DFT results

DFT-r2SCAN run on beta-Ga2O3 [C2/m], Be on Ga's site next to Ca on Ga's site, charge 0, at a 6-fold site of Ga and a 4-fold site of Ga, C1 symmetry, atom: the defect's O, with 1 O, 1 Be, 1 Ga and 1 Ca as neighbours finished: highest single-atom vibrational wavenumber with all other atoms frozen = 632 1/cm, middle principal Einstein frequency of the atom with the rest of the lattice held fixed = 440 1/cm, lowest vibrational wavenumber from the single-atom partial Hessian (all other atoms frozen) = 277 1/cm
RPBE at r2SCAN's lattice run on rhombohedral LaAlO3 [R-3c], Si on Al's site next to a vacancy of La, charge -2, C1 symmetry, atom: the defect's Si, with 6 O as neighbours finished: highest single-atom vibrational wavenumber with all other atoms frozen = 481 1/cm
DFT-r2SCAN run on diamond cubic Si, N interstitial defect adjacent to a substitutional S dopant, charge 0, Cs symmetry, atom: the defect's N, with 3 Si as neighbours (remark: a nearby empty level may soften the modes too much; may depend on the cell's size and k-points) finished: highest single-atom vibrational wavenumber with all other atoms frozen = 951 1/cm, middle principal Einstein frequency of the atom with the rest of the lattice held fixed = 573 1/cm, lowest vibrational wavenumber from the single-atom partial Hessian (all other atoms frozen) = 252 1/cm
RPBE at r2SCAN's lattice run on Si₂N₂O [Cmc2₁], Si vacancy defect adjacent to F replacing O, charge -1, C1 symmetry, atom: the defect's F, with 1 Si as neighbours finished: highest single-atom vibrational wavenumber with all other atoms frozen = 678 1/cm
DFT-r2SCAN run on hexagonal La2O3 [P-3m1], Al on La's site next to Zr on La's site, charge -1, C1 symmetry, atom: the defect's Al, with 4 O, 1 Zr and 1 La as neighbours finished: highest single-atom vibrational wavenumber with all other atoms frozen = 539 1/cm, middle principal Einstein frequency of the atom with the rest of the lattice held fixed = 512 1/cm, lowest vibrational wavenumber from the single-atom partial Hessian (all other atoms frozen) = 437 1/cm
DFT-r2SCAN run on low quartz (SiO₂), Na interstitial defect, charge +1, C1 but nearly C2 symmetry, atom: the defect's Na, with 6 O as neighbours finished: highest single-atom vibrational wavenumber with all other atoms frozen = 399 1/cm, middle principal Einstein frequency of the atom with the rest of the lattice held fixed = 172 1/cm, lowest vibrational wavenumber from the single-atom partial Hessian (all other atoms frozen) = 150 1/cm
HSE06 at r2SCAN's lattice run on C [Fd3̄m], substitutional B dopant adjacent to a substitutional B dopant, charge 0, D3d symmetry, atom: one of the defect's two B, with 3 C and 1 B as neighbours finished: highest single-atom vibrational wavenumber with all other atoms frozen = 1054 1/cm
DFT-r2SCAN run on cubic Y₂O₃, Al replacing Y, charge +2, C2 symmetry, atom: the defect's Al, with 4 O as neighbours finished: highest single-atom vibrational wavenumber with all other atoms frozen = 445 1/cm, middle principal Einstein frequency of the atom with the rest of the lattice held fixed = 433 1/cm, lowest vibrational wavenumber from the single-atom partial Hessian (all other atoms frozen) = 408 1/cm